Calculated properties

[HISS] UAl2 (Fd-3m), +3% uniaxial strain along [001], other dimensions held: magnetic moment per atom = 1.1 μ_B/atom